DFT results

With PBEsol, we obtain for Ta5Ga6 [Cmmm] a volume of 16 Å³/atom. With TASK, we obtain for Ca2SeF2 [P-3m1] a mean electron effective mass of 0.82 m_e.